{"formula": "tetragonal intermetallic Al5PtPd2", "sg": "I4/mmm", "xc": "DFT (r2SCAN)", "elastic stiffness coefficient c33 [GPa]": 190.4, "elastic stiffness coefficient c44 [GPa]": 73.66, "Poisson's ratio νH in the Hill approximation": 0.311, "polycrystalline longitudinal elastic wave velocity vl [km s⁻¹]": 5.595, "isotropic aggregate VS [km s⁻¹]": 2.930, "θD from elastic constants [K]": 399.9}
{"formula": "monoclinic Nb6Si2BC", "sg": "C2/m", "xc": "PET-OMat-S (machine-learned potential)", "bulk modulus [GPa]": 206}
{"formula": "orthorhombic ScPb2NbO6 (scandium lead niobium oxide)", "sg": "Amm2", "xc": "DFT (r2SCAN)", "lattice parameter along the a axis [Å]": 8.063, "lattice parameter b [Å]": 5.841, "c-axis lattice parameter [Å]": 5.947, "density [g/cm3]": 7.688, "average distance from each atom to its closest neighbor [Å]": 2.033}
{"formula": "tetragonal AgLiWO4 (silver lithium tungsten oxide)", "sg": "I-4", "xc": "DFT (PBEsol)", "remark": "without LO-TO splitting", "highest-frequency Γ mode without LO–TO splitting [cm-1]": 901}
{"formula": "AsF3", "sg": "Fm-3m", "xc": "DFT (r2SCAN)", "cell volume per atom [Å3/atom]": 9.7}
{"formula": "21H-SiC", "sg": "P3m1", "case": "+3% biaxial strain in the (0001) plane, other dimensions held", "xc": "r²SCAN+D3(BJ)", "total energy per atom referenced to zero strain [meV atom⁻¹]": 34.45, "average in-plane normal stress (+ tensile, − compressive) [GPa]": 16.82}
{"formula": "tetragonal intermetallic Ta2Ni2Al", "sg": "P4/mbm", "xc": "DFT (PBEsol)", "formation energy from the elements [eV per atom]": -0.30}
{"formula": "rhombohedral indium(III) fluoride", "sg": "R-3c", "xc": "DFT (LDA)", "computed min. direct gap [eV]": 4.269, "lab value": "band gap = 8.2 eV"}
{"formula": "hexagonal cesium cobalt trichloride", "sg": "P6_3/mmc", "case": "+0.75% biaxial strain in the (0001) plane", "xc": "DFT (r2SCAN)", "total magnetic moment per atom [μB per atom]": 0.60}
{"formula": "L12 AgCu3", "xc": "DFT (PBEsol)", "remark": "without LO-TO splitting", "highest-frequency Γ mode without LO–TO splitting [cm-1]": 233}
{"formula": "Sc3NiZn2", "sg": "P-3m1", "case": "at 3 GPa", "xc": "DFT (r2SCAN)", "mean density of states in a window of roughly ±0.2 eV centred on EF [states/eV per atom]": 0.632}
{"formula": "U2W", "sg": "I4/mmm", "xc": "AM05", "mean density of states in a window of roughly ±0.2 eV centred on EF [states/eV per atom]": 2.295, "mean Fermi speed [10⁵ m/s]": 2.218}